DFT results

| compound | symmetry | case | method | remark | isotropic component of the tin-119 hyperfine tensor [MHz] | anisotropic ¹¹⁹Sn hyperfine coupling constant b (A∥ = a + 2b) [MHz] |
|---|---|---|---|---|---|---|
| rutile tin(IV) oxide | P4_2/mnm | zinc–zinc defect pair (ZnSn–ZnSn), charge -3, spin 1/2, about Cs symmetry, nucleus: Sn with 6 O at 2.02 to 2.09 Å, 4.84 Å from the atom with the most spin, mean of 2 alike | DD-PBE0 on HSE06 geometries | the isotropic part lacks core polarization | 7.24 | -0.76 |